Q: What does scalar-relativistic CCSD(T) give for a two-atom system of uncharged F and Cd in free space (lowest-energy electronic solution found, classical scattering integral over the repulsive part of the pair potential, energy as ECM) (remark: not checked against measurements)?
A: The σMT(E = 100 eV) is 3.12 Å², the σMT(E = 300 eV) is 1.83 Å², the σMT(E = 1000 eV) is 0.918 Å² and the σMT(E = 3000 eV) is 0.426 Å².

Task: estimate the scalar-relativistic PBE0 result for a two-atom system of uncharged Tc and Pb in free space (lowest-energy electronic solution found, classical scattering integral over the repulsive part of the pair potential, energy as ECM) (remark: not checked against measurements).
Answer: σMT(E = 100 eV) 5.72 Å², σMT(E = 300 eV) 3.67 Å², σMT(E = 1000 eV) 2.10 Å² and σMT(E = 3000 eV) 1.18 Å²

Q: What does scalar-relativistic ωB97M-V give for a two-atom system of uncharged Cu and Cs in free space (lowest-energy electronic solution found, classical scattering integral over the repulsive part of the pair potential, energy as ECM) (remark: not checked against measurements)?
A: The σMT(E = 100 eV) is 4.42 Å², the σMT(E = 300 eV) is 2.83 Å², the σMT(E = 1000 eV) is 1.60 Å² and the σMT(E = 3000 eV) is 0.843 Å².

Q: What does scalar-relativistic MP2 give for a two-atom system of uncharged Na and Xe in free space (lowest-energy electronic solution found, classical scattering integral over the repulsive part of the pair potential, energy as ECM) (remark: not checked against measurements)?
A: The σMT(E = 100 eV) is 3.91 Å², the σMT(E = 300 eV) is 2.27 Å² and the σMT(E = 1000 eV) is 1.13 Å².

Task: estimate the scalar-relativistic MP2 result for a two-atom system of uncharged Be and Ag in free space (lowest-energy electronic solution found, classical scattering integral over the repulsive part of the pair potential, energy as ECM) (remark: not checked against measurements).
Answer: σMT(E = 100 eV) 2.27 Å², σMT(E = 300 eV) 1.26 Å², σMT(E = 1000 eV) 0.554 Å² and σMT(E = 3000 eV) 0.233 Å²

Q: What does scalar-relativistic r²SCAN give for an isolated pair of neutral H and Hg atoms (lowest electronic state found, classical scattering by the repulsive part of the potential, by centre-of-mass energy) (remark: not checked against measurements)?
A: The σMT(E = 100 eV) is 1.23 Å², the σMT(E = 300 eV) is 0.613 Å², the σMT(E = 1000 eV) is 0.239 Å² and the σMT(E = 3000 eV) is 0.0878 Å².

Task: estimate the scalar-relativistic Hartree-Fock result for a two-atom system of uncharged P and Xe in free space (lowest-energy electronic solution found, classical scattering integral over the repulsive part of the pair potential, energy as ECM) (remark: not checked against measurements).
Answer: σMT(E = 100 eV) 4.81 Å², σMT(E = 300 eV) 2.74 Å², σMT(E = 1000 eV) 1.35 Å² and σMT(E = 3000 eV) 0.635 Å²

Q: What does scalar-relativistic r²SCAN give for a two-atom system of uncharged Si and As in free space (lowest-energy electronic solution found, classical scattering integral over the repulsive part of the pair potential, energy as ECM) (remark: not checked against measurements)?
A: The σMT(E = 100 eV) is 3.29 Å², the σMT(E = 300 eV) is 1.89 Å², the σMT(E = 1000 eV) is 0.965 Å² and the σMT(E = 3000 eV) is 0.447 Å².

Task: estimate the scalar-relativistic MP2 result for a two-atom system of uncharged Kr and Lu in free space (lowest-energy electronic solution found, classical scattering integral over the repulsive part of the pair potential, energy as ECM) (remark: not checked against measurements; less sure, as one determinant describes the pair poorly).
Answer: σMT(E = 100 eV) 5.08 Å², σMT(E = 300 eV) 3.16 Å² and σMT(E = 1000 eV) 1.75 Å²

Q: What does scalar-relativistic LDA give for a two-atom system of uncharged N and W in free space (lowest-energy electronic solution found, classical scattering integral over the repulsive part of the pair potential, energy as ECM) (remark: not checked against measurements)?
A: The σMT(E = 100 eV) is 2.60 Å², the σMT(E = 300 eV) is 1.65 Å², the σMT(E = 1000 eV) is 0.852 Å² and the σMT(E = 3000 eV) is 0.408 Å².

Task: estimate the scalar-relativistic CCSD(T) result for an isolated pair of neutral He and B atoms (lowest electronic state found, classical scattering by the repulsive part of the potential, by centre-of-mass energy) (remark: not checked against measurements).
Answer: σMT(E = 100 eV) 0.572 Å², σMT(E = 300 eV) 0.222 Å² and σMT(E = 1000 eV) 0.0549 Å²

Task: estimate the scalar-relativistic Hartree-Fock result for a two-atom system of uncharged Cl and Ar in free space (lowest-energy electronic solution found, classical scattering integral over the repulsive part of the pair potential, energy as ECM) (remark: not checked against measurements).
Answer: σMT(E = 100 eV) 3.51 Å², σMT(E = 300 eV) 2.01 Å², σMT(E = 1000 eV) 0.865 Å² and σMT(E = 3000 eV) 0.371 Å²

Q: What does scalar-relativistic CCSD(T) give for an isolated pair of neutral S and Cs atoms (lowest electronic state found, classical scattering by the repulsive part of the potential, by centre-of-mass energy) (remark: not checked against measurements)?
A: The σMT(E = 100 eV) is 4.83 Å², the σMT(E = 300 eV) is 2.85 Å² and the σMT(E = 1000 eV) is 1.39 Å².

Task: estimate the scalar-relativistic PBE0 result for a two-atom system of uncharged B and Zr in free space (lowest-energy electronic solution found, classical scattering integral over the repulsive part of the pair potential, energy as ECM) (remark: not checked against measurements).
Answer: σMT(E = 100 eV) 2.38 Å², σMT(E = 300 eV) 1.34 Å², σMT(E = 1000 eV) 0.601 Å² and σMT(E = 3000 eV) 0.252 Å²

Task: estimate the scalar-relativistic CCSD(T) result for a two-atom system of uncharged Ar and Kr in free space (lowest-energy electronic solution found, classical scattering integral over the repulsive part of the pair potential, energy as ECM) (remark: the same calculation in r2SCAN missed its lab check on noble gases' repulsion below 80 eV).
Answer: σMT(E = 100 eV) 4.46 Å², σMT(E = 300 eV) 2.50 Å² and σMT(E = 1000 eV) 1.18 Å²

Task: estimate the scalar-relativistic ωB97M-V result for a system of two uncharged Mg atoms in free space (lowest-energy electronic solution found, classical scattering integral over the repulsive part of the pair potential, energy as ECM) (remark: not checked against measurements).
Answer: σMT(E = 100 eV) 2.41 Å², σMT(E = 300 eV) 1.33 Å², σMT(E = 1000 eV) 0.534 Å² and σMT(E = 3000 eV) 0.212 Å²

Task: estimate the scalar-relativistic CCSD(T) result for a two-atom system of uncharged B and Lu in free space (lowest-energy electronic solution found, classical scattering integral over the repulsive part of the pair potential, energy as ECM) (remark: not checked against measurements).
Answer: σMT(E = 100 eV) 2.48 Å², σMT(E = 300 eV) 1.44 Å², σMT(E = 1000 eV) 0.691 Å² and σMT(E = 3000 eV) 0.315 Å²

Task: estimate the scalar-relativistic r²SCAN result for an isolated pair of neutral Be and Re atoms (lowest electronic state found, classical scattering by the repulsive part of the potential, by centre-of-mass energy) (remark: not checked against measurements).
Answer: σMT(E = 100 eV) 2.36 Å², σMT(E = 300 eV) 1.33 Å², σMT(E = 1000 eV) 0.626 Å² and σMT(E = 3000 eV) 0.276 Å²

Q: What does scalar-relativistic ωB97M-V give for a two-atom system of uncharged Be and Mg in free space (lowest-energy electronic solution found, classical scattering integral over the repulsive part of the pair potential, energy as ECM) (remark: not checked against measurements)?
A: The σMT(E = 100 eV) is 1.47 Å², the σMT(E = 300 eV) is 0.702 Å², the σMT(E = 1000 eV) is 0.245 Å² and the σMT(E = 3000 eV) is 0.0764 Å².

Task: estimate the scalar-relativistic Hartree-Fock result for a two-atom system of uncharged H and Br in free space (lowest-energy electronic solution found, classical scattering integral over the repulsive part of the pair potential, energy as ECM) (remark: not checked against measurements).
Answer: σMT(E = 100 eV) 0.935 Å², σMT(E = 300 eV) 0.407 Å², σMT(E = 1000 eV) 0.141 Å² and σMT(E = 3000 eV) 0.0450 Å²

Q: What does scalar-relativistic r²SCAN give for an isolated pair of neutral P and I atoms (lowest electronic state found, classical scattering by the repulsive part of the potential, by centre-of-mass energy) (remark: not checked against measurements)?
A: The σMT(E = 100 eV) is 4.52 Å², the σMT(E = 300 eV) is 2.62 Å², the σMT(E = 1000 eV) is 1.32 Å² and the σMT(E = 3000 eV) is 0.627 Å².

Task: estimate the scalar-relativistic MP2 result for a two-atom system of uncharged B and W in free space (lowest-energy electronic solution found, classical scattering integral over the repulsive part of the pair potential, energy as ECM) (remark: not checked against measurements).
Answer: σMT(E = 100 eV) 2.50 Å², σMT(E = 300 eV) 1.47 Å², σMT(E = 1000 eV) 0.709 Å² and σMT(E = 3000 eV) 0.324 Å²

Q: What does scalar-relativistic PBE0 give for a two-atom system of uncharged V and As in free space (lowest-energy electronic solution found, classical scattering integral over the repulsive part of the pair potential, energy as ECM) (remark: not checked against measurements)?
A: The σMT(E = 100 eV) is 3.76 Å², the σMT(E = 300 eV) is 2.30 Å², the σMT(E = 1000 eV) is 1.15 Å² and the σMT(E = 3000 eV) is 0.583 Å².

Task: estimate the scalar-relativistic PBE0 result for a two-atom system of uncharged Ga and Hg in free space (lowest-energy electronic solution found, classical scattering integral over the repulsive part of the pair potential, energy as ECM) (remark: not checked against measurements).
Answer: σMT(E = 100 eV) 4.82 Å², σMT(E = 300 eV) 3.12 Å², σMT(E = 1000 eV) 1.75 Å² and σMT(E = 3000 eV) 0.972 Å²